When dissociation of adsorbed CHNH into CNH* and H* on Al-terminated Al₃Ti(110) is calculated with harmonic transition-state theory on RPBE//rev-vdW-DF2, the 200 °C forward rate constant, log10(k/s⁻¹) is 4.7, the 300 °C forward rate constant, log10(k/s⁻¹) is 6.3, the 400 °C forward rate constant, log10(k/s⁻¹) is 7.4 and the log10 of the reverse reaction rate per site in s⁻¹ at unit coverages and 300 °C is 10.1.
We ran transition-state theory on HSE06-D3(BJ)//r2SCAN+rVV10 (no better than guessing on published processes) on the initial uptake of Si2H6 with no inhibitor on Si0.5Ge0.5(100)-(2×1), with one Cl on each dimer atom versus amorphous SiO2 with 4.1 OH per nm² (precursor at 10 Pa) (remark: r2SCAN+rVV10 missed its lab check on sticking probabilities; first steps on ideal surfaces, not a film's selectivity; one patch of a glass that a learned potential made; the limits are for a further step that takes 1 s or no time; the slab has a lower form; this approach missed its lab check on selectivity; uptake on Cl-terminated SiGe may be too low) and found that its lower bound on log10 of the ratio of the uptake rate on Cl-terminated SiGe to that on SiO₂ at 400 °C is -3.7, its lower bound on log10 of the ratio of the uptake rate on Cl-terminated SiGe to that on SiO₂ at 500 °C is -3.1, its lower bound on log10 of the ratio of the uptake rate on Cl-terminated SiGe to that on SiO₂ at 600 °C is -2.6, its log10 uptake rate ratio (Cl-terminated SiGe over SiO₂, 400 °C, upper bound) is -0.5, its log10 uptake rate ratio (Cl-terminated SiGe over SiO₂, 500 °C, upper bound) is -0.3 and its log10 uptake rate ratio (Cl-terminated SiGe over SiO₂, 600 °C, upper bound) is -0.2.
We ran CCSD(T)//ωB97X-D3(BJ) on the gas-phase dissociation CF3CF=CH2 → CF3 + CH2=CF (parent molecule: 2,3,3,3-tetrafluoropropene) (remark: not checked against measurements) and found that its D_0 is 4.61 eV.
When the breaking of the Ta-O bond in a cluster model of Ta₂O₅, TaO(OH)₂-OTaO(OH)₂, on reaction with F⁻ in the aqueous phase (3 further explicit waters, etchant at 1 mol/L, a path on which the metal first binds the new group) is calculated with ωB97M-V/SMD//B3LYP-D4 (remark: this method missed its lab check; the metal has fewer neighbors than in many solids, so may react far more easily than its film; the metal may hold too few waters; ωB97M-V's barriers on metals are below measured ones; forms with a further bridge, which can be much lower, were left out), the activation free energy at 25 °C (largest rise from the reactants or any earlier minimum) is 57.1 kJ mol⁻¹ and the log10 k (Eyring, per bond, k in s⁻¹, 25 °C, 1 M etchant) is 2.8.